Simulation summary

DFT-LDA gives trigonal ordered In₀.₅Al₀.₅YN₂ (space group No. 156) (biaxial ε∥ = -0.5%, (0001) plane) (remark: doubtful) a hole conductivity effective mass (directional harmonic mean) of 0.457 mₑ.
rev-vdW-DF2 gives monoclinic SnBr₄ (space group No. 14) (shear strain of +0.75% between the [010] and [001] directions) (remark: doubtful) a hole conductivity effective mass (directional harmonic mean) of 1.251 mₑ.